Calculated properties

According to HSE, La on Hf's site next to N on O's site in monoclinic HfO2 in P21/c (charge -1, spin 1/2, on the O site with 4 Hf at a mean 2.20 Å, about C1 symmetry, nucleus: Hf with 6 O at 2.04 to 2.29 Å and 1 N at 2.22 Å, 2.22 Å from the atom with the most spin) (remark: this charge is never the stable one; the isotropic part lacks core polarization) has an isotropic component of the ¹⁷⁷Hf hyperfine tensor of -11.8 MHz and an axial part (A∥ − A_iso)/2 of the ¹⁷⁷Hf hyperfine tensor of 1.20 MHz.